First-principles data

Within r2SCAN+rVV10//rev-vdW-DF2, the reaction Mo(PF3)6(g) + Si2Cl6(g) + 3 H2(g) → MoSi2(s) + 6 PF3(g) + 6 HCl(g) (remark: this method missed its lab check, putting depositions too far uphill) is found to have a Gibbs free energy change at 200 °C for gaseous reactants and products each at 1 bar of 1.59 eV, a Gibbs free energy change at 300 °C for gaseous reactants and products each at 1 bar of 0.46 eV and a Gibbs free energy change at 400 °C for gaseous reactants and products each at 1 bar of -0.65 eV.
one bromine atom on suspended defect-free monolayer 1H-WS$_{2}$ was studied in RPBE-D3(0) on r2SCAN+rVV10 geometries (remark: r2SCAN+rVV10 missed the one such barrier measured; bonds of the sheet break open; new bonds form within the sheet; partly strain, at r2SCAN+rVV10's lattice constant), where its TS energy for crossing the sheet (free-atom reference) equals 9.24 eV and its energy relative to ½ Br$_{2}$ at the transition state for passing through equals 10.36 eV.
Within HISS, substitutional Ti on the Sn site in tetragonal rutile SnO$_{2}$ (net spin 1 μB at charge +1 and 0 μB at charge 0) (remark: this method missed its lab check) is found to have a (0/+) defect level above the top of the valence band of 0.92 eV and a (0/+) defect level below the bottom of the conduction band of 3.13 eV.
One impact of a neutral 50 eV Ar atom on Mo(110), with half a layer of O in threefold hollows (2×1) (incident along the normal, on a line that passes 0.97 Å from Mo 0.1 Å below the top and 1.70 Å from Mo at the top, slab at 0 K, depths below the host's highest atom, negative above it) was studied in r2SCAN molecular dynamics (remark: one trajectory, not a mean), where its potential energy change ΔV at 0.8 fs along the trajectory equals -0.04 eV, its potential energy change ΔV at 5 fs along the trajectory equals -0.02 eV, its potential energy change ΔV at 9.2 fs along the trajectory equals 0.24 eV, its potential energy change ΔV at 13.4 fs along the trajectory equals 1.51 eV, its potential energy change ΔV at 17.8 fs along the trajectory equals 8.75 eV and its potential energy change ΔV at 21.8 fs along the trajectory equals 24.35 eV.
Within PBE0-D3(BJ)//ωB97X-D3(BJ), the gas-phase ion-pair formation e⁻ + SnH3(hmds) → SnH2(hmds)⁺ + H⁻ + e⁻ (hmds: bis(trimethylsilyl)amido) (remark: not checked against measurements) is found to have a thermochemical threshold E$_{th}$(0 K) of 8.87 eV.
subsurface interstitial N under the stepped Ru(10-15) surface (the most weakly bound atom of an adsorbed layer of 9.9 N atoms/nm² (10 per cell), with the others left on the surface, most stable site up to 2.15 Å deep) was studied in rev-vdW-DF2, where its lowest of the three N normal-mode frequencies in a rigid host equals 552 cm⁻¹, its frequency ν of the second stiffest of the three localized N modes with the host held fixed equals 589 cm⁻¹ and its highest of the three vibrational frequencies of N (host atoms fixed) equals 745 cm⁻¹.
Within HSE06-D3(BJ)//r2SCAN+rVV10, the ligand transfer F* + SiHCl(CH3)2 → Cl* + SiHF(CH3)2, which hands Cl to a top Ga atom (originally bonded to 6 F) on GaF$_{3}$(01$\bar{1}$2) (6-fold coordinated site) (2.01 nm² cell) (remark: not checked against measurements) is found to have a pre-reaction adsorption energy, negative for a bound state of -1.10 eV, a net reaction energy including product desorption, relative to the separated reactants of -0.61 eV, a ΔE$_{rxn}$ (separated reactants → adsorbed products, before desorption) of -1.82 eV and a desorption energy of the product molecule of 1.21 eV.
Within rev-vdW-DF2, adsorbed TaCl$_{5}$ on the silicon-terminated (10$\bar{1}$2) surface of TaSi$_{2}$ already bearing 3.9 N(CH$_{3}$)$_{2}$ per square nanometer (1.53 nm² cell) is found to have a longest intra-adsorbate Ta-Cl bond length of 2.36 Å.
hexagonal wurtzite Zn$_{0.67}$Mg$_{0.33}$O having Li on 4.17% of its cation sites and compensating vacancies on 2.08% of its O sites (stress-free, one quasi-random Zn30Mg16Li2O47 cell, uniform polarization reversal through the layered hexagonal structure) was studied in PBEsol (remark: not checked against measurements), where its ΔE$_{sw}$ (switching barrier) equals 45.7 meV per formula unit, its energy of the switched state relative to the initial state, with the dopant sites unchanged equals 4.8 meV per formula unit and its P$_{s}$ = ΔP/2 along the c axis equals 78.5 μC/cm².
An ordered monolayer of the thiol C6H5F9S (R-SH → RS* + ½ H2, R = 1H,1H,2H,2H-perfluorohexyl) on clean TiN(100) (3.2 molecules per nm², 2 per cell) was studied in rev-vdW-DF2 (remark: not checked against measurements), where its reaction energy per molecule relative to the uncoated surface and gas-phase molecules (negative = favorable) equals -1.59 eV, its reaction energy per unit area relative to the uncoated surface and gas-phase molecules (negative = favorable) equals -5.1 eV/nm² and its bare-substrate work function equals 3.19 eV.
Within harmonic transition-state theory on RPBE//rev-vdW-DF2, H loss from AlH(CH$_{3}$)$_{2}$* to give Al(CH$_{3}$)$_{2}$* and H* on the Al-terminated (110) facet of Al$_{3}$Ti already carrying 17.1 Al adatoms per nm² (1.4 nm² cell) is found to have a log10(k$_{1}$/s⁻¹), forward step, T = 200 °C of 7.2, a log10(k$_{1}$/s⁻¹), forward step, T = 300 °C of 8.1, a log10(k$_{1}$/s⁻¹), forward step, T = 400 °C of 8.8, a log₁₀(k_−1/s⁻¹), reverse step, per site with θ = 1 for each reacting adsorbate, T = 300 °C of 10.7 and a log10 of the reaction probability per incident gas molecule at 300 °C of -3.9.
An O atom (bonded to 3 Ga; 3.10 Å from the defect) at an O vacancy (charge +2; the missing O was bonded to 3 Ga; nearest metals Ga at 1.9 Å, Ga at 1.9 Å, Ga at 2.0 Å, Ga at 3.1 Å and Ga at 3.2 Å) in a-Ga$_{2}$O$_{3}$ was studied in r2SCAN (remark: such values missed their lab check; a learned potential made the glass), where its NQCC C_Q for ¹⁷O equals 6.52 MHz and its electric-field-gradient (EFG) asymmetry η equals 0.28.
The reaction O(surface) + 2 HBr(g) → 2 Br(surface) + H2O(g) on rearranged form of bare monoclinic ZrO2(001), after replacing 2.8 O per nm² by 2 Br each (1.07 nm² cell) was studied in rev-vdW-DF2//r2SCAN+rVV10 (remark: not checked against measurements; a rebuilt layer, which a real surface needn't reach), where its mean reaction energy between zero coverage and this coverage equals -1.67 eV and its avg. reaction energy, initial coverage 0.9 nm⁻², final coverage as stated equals -1.13 eV.
a bilayer of GaSe-type GaInS2 (S-Ga-In-S from the bottom) on SnSe2 in AbC BaaB stacking (sites lettered from the bottom, anions in capitals, strained to a common lattice) was studied in optB86b-vdW (remark: not checked against measurements), where its VBM relative to the vacuum level above equals -6.292 eV and its conduction band minimum relative to the top vacuum level equals -5.675 eV.
Within B2GP-PLYP-D3(BJ)//ωB97X-D3(BJ), the gas-phase ion-pair formation e⁻ + Se(NH2)(NEt2) → Se(NH2)⁻ + NEt2⁺ (rearranged) + e⁻ (remark: not checked against measurements) is found to have a thermochemical threshold E$_{th}$(0 K) of 5.69 eV.
Within r2SCAN, a Zn atom (neighbours O at 1.92, 1.95, 2.02 and 2.11 Å; nearest metal Ga at 2.83 Å; 3.29 Å from the defect) at an O vacancy (charge +2; the missing O was bonded to 3 Ga; nearest metals Ga at 1.8 Å, Ga at 1.8 Å, Ga at 2.3 Å, Zn at 3.3 Å and Zn at 3.4 Å) in gallium zinc oxide (amorphous, 1 Ga per 1 Zn) (remark: not checked against measurements; a learned potential made the glass; includes a lasting rearrangement of the glass; without the cell's charged background, about 0.2 eV higher per unit of positive charge; with the core hole its sign may differ) is found to have an initial-state ΔBE(Zn 1s) vs. the Zn mean in the defect-free film of 0.48 eV and a Zn 1s BE shift (initial state only, same atom, defective minus pristine) of 0.48 eV.